First-principles data

BEEF-vdW gives C<sub>6</sub>H<sub>8</sub>N<sub>2</sub>O<sub>2</sub> (space group No. 14) a calculated E<sub>g</sub>^dir of 2.332 eV.